First-principles data

At the r2SCAN level, intermetallic TaNbPd in P4/nmm, No. 129 (-4.5% biaxial strain parallel to (001)) shows a strain perpendicular to the (001) plane of 5.963 %.
At the MACE-MPA-0 (machine-learned potential) level, intermetallic Fe2CoNi in P-6m2, No. 187 shows a bulk modulus B_0 of 144 GPa.
At the PBEsol level, Zr3Ir2Cu in Cmmm (-1.5% uniaxial strain along [001]) shows a density of states within about 0.2 eV of the Fermi energy of 0.653 states/eV per atom and a σ_uniaxial (tensile > 0) of -1.990 GPa.
According to HSE06, ordered NaBa0.5Sr0.25Ca0.25Bi in C2/m, No. 12 has a mean atomic volume of 34.1 Å^3/atom.